Simulation summary

[hybrid DFT (HSE06)] ordered Ge0.875Si0.125 (space group No. 6), neutral silicon on the germanium site (site 6 of 7), periodic cell with 32 atoms: calculated widest gap near the Fermi level = 0.575 eV, calculated gap between filled and empty levels = 0.575 eV
[BLYP] (110) CaIrO3 surface (space group No. 63), 12.1 Å thick (remark: doubtful: it includes the strain energy of another functional's geometry): surface energy = 1.43 J/m2
[MS2] ordered Mg0.5Zn0.5Pt3 (space group No. 225): volume = 14.6 Å³/atom
[MACE-MPA-0 (machine-learned potential)] CuPtSb (space group No. 64) (remark: without LO-TO splitting): top optical phonon = 193 cm-1
[HSE12] Nb4Rh (space group No. 166): density of states within about 0.4 eV of the Fermi level = 0.562 states/eV per atom
[optB88-vdW] TaMo3Se6Te2 (space group No. 1): density of states within about 0.4 eV of the Fermi level = 0.388 states/eV per atom
[DFT-PBEsol] In2Ga5P7 (space group Cm), Hf substituting for In (site 2 of 2), 1 in 4 (remark: doubtful: it relaxed to a cell whose proportions differ from the given one's by over 8%): substitution energy = 0.30 eV
[PET-MAD-S 1.6 (machine-learned potential)] La2Cu4Ge3As (space group No. 99), zinc replacing germanium (site 1 of 3), 1 of 9 replaced: substitution energy = 0.57 eV
[DFT (LDA)] BaTi4S8 (space group No. 166), selenium replacing sulfur (site 1 of 2), dopant: Se, 12.5%: density of states within about 0.4 eV of the Fermi level = 0.550 states/eV per atom
[SevenNet-l3i5 (machine-learned potential)] Nb4W2C5 (space group C2): bulk modulus = 230 GPa
[hybrid DFT (HSE06)] Nb6PtGe (space group Pm-3), neutral Pt vacancy, 32-atom cell: density of states within about 0.4 eV of the Fermi level = 0.933 states/eV per atom
[hybrid DFT (HSE06)] Cs2NiBr5 (space group No. 107): mean electron mass = 1.72 m_e